| compound | system | theory | remark | result |
|---|---|---|---|---|
| reaction SiH2Cl2* → SiH2Cl* + Cl* on Si-terminated C54-TiSi2(111) precovered with 3.9 (Cp) per nm² | slab cell with a surface area of 1.82 nm² | RPBE//rev-vdW-DF2 | the layer has a lower arrangement that the search missed; the barrier may be too high, as the path starts above the reactants' lowest state; only an estimate, as no saddle converged; further bonds break past the saddle; the reactant is unbound in this method, so this means little | activation energy from the adsorbed reactant 1.43 eV |
| elementary step SiH$_4$(ads) → SiH$_3$(ads) + H(ads) on NiSi(111) terminated by both Ni and Si, at a 1-dimethylamino-2-propoxide precoverage of 1.9 nm⁻² | 1.54 nm² cell, dmap: 1-dimethylamino-2-propoxide | RPBE//rev-vdW-DF2 | an adsorbed state may be short-lived; the layer has a lower arrangement that the search missed | activation energy from the adsorbed reactant 0.69 eV |
| formation of TaI$_3$* and an adsorbed nitrogen atom from TaNI$_3$* on nitrogen-terminated ε-TaN(10$\bar{1}$1) | - | r2SCAN+rVV10//rev-vdW-DF2 | the same calculation in rev-vdW-DF2 missed its lab check | activation energy from the adsorbed reactant 2.73 eV |
| the reaction Al(EtCp)(CH3)2* → Al(EtCp)(CH3)* + CH3* on Al-terminated Ni2Al3(10-11) | - | rev-vdW-DF2 | this method missed its lab check; an adsorbate's ring lies on the surface, and has nearly left its metal; the saddle has no imaginary mode on a rigid slab; the saddle is mainly another motion than the bond's breaking; further bonds break past the saddle | activation energy from the adsorbed reactant 0.19 eV |
| AlHI(ads) → AlI(ads) + H(ads) on Al-terminated D023-ZrAl$_3$(110) | - | r2SCAN+rVV10//rev-vdW-DF2 | the same calculation in rev-vdW-DF2 missed its lab check | activation energy from the adsorbed reactant 0.32 eV |
| Cl loss from adsorbed Si$_2$Cl$_6$ to give SiCl$_2$SiCl$_3$* and Cl* on the Co/Si termination of CoSi(100) after preadsorption of 3.4 PF$_3$/nm² | slab cell with a surface area of 1.17 nm² | r2SCAN+rVV10//rev-vdW-DF2 | the same calculation in rev-vdW-DF2 missed its lab check on clean surfaces' barriers; the slab's lower magnetic state isn't used | activation energy from the adsorbed reactant 0.16 eV; transition-state energy relative to the gas-phase reactant -1.06 eV; E$_{TS}$(covered) − E$_{TS}$(clean), both relative to the gas phase 0.59 eV |
| reaction Ir(C2H4)2(acac)* → Ir(C2H4)(acac)* + C2H4* on Ir(111) precovered with 2.5 acac per nm² | 1.61 nm² cell, acac: acetylacetonate | optB88-vdW//rev-vdW-DF2 | the same calculation in rev-vdW-DF2 missed its lab check on clean surfaces' barriers; the barrier may be far too high, as the path may not begin at the reactant's lowest pose | activation energy from the adsorbed reactant 1.64 eV; transition-state energy relative to the gas-phase reactant 0.47 eV |
| SiH$_3$N(CH$_3$)$_2$* → SiH$_2$N(CH$_3$)$_2$* + H* on the Mo/Si-terminated (110) surface of tetragonal MoSi$_2$ | - | r2SCAN+rVV10//rev-vdW-DF2 | the same calculation in rev-vdW-DF2 missed its lab check | activation energy from the adsorbed reactant 0.25 eV; transition-state energy relative to the gas-phase reactant -1.65 eV |